Ti4VCrC4 (C2/m) by r2SCAN meta-GGA → electronic density of states near the Fermi level (within about 0.4 eV) 0.517 states/eV per atom
TiNbCN (R3m, #160), neutral H interstitial, 28 atoms per supercell by DFT (PBEsol) → electronic density of states near the Fermi level (within about 0.4 eV) 0.343 states/eV per atom
NbWS3Se (P3m1, #156), neutral H interstitial, 24 atoms per supercell by r2SCAN meta-GGA → electronic density of states near the Fermi level (within about 0.4 eV) 0.277 states/eV per atom
Sc5Cl8 (C2/m, #12) by PBE+D3(BJ) (remark: doubtful) → electronic density of states near the Fermi level (within about 0.4 eV) 0.362 states/eV per atom